Computed values

1. Ti₄CN in I4̄m2, #119: DFT (PBEsol) enthalpy of formation -1.08 eV per atom
2. SnBiSbS₄ in R3m, #160, atomically thin sheet, layer number N = 1: DFT-LDA calculated bandgap energy 0.53 eV
3. Cd₂SbPS₆ in Cm, #8, atomically thin sheet, layer number N = 1: PBE+D3 direction-averaged hole mass mh (harmonic mean) 0.607 m_0
4. ZrSiC₂ in P6₃mc, #186: HSE06@PBE calculated lowest direct bandgap 1.659 eV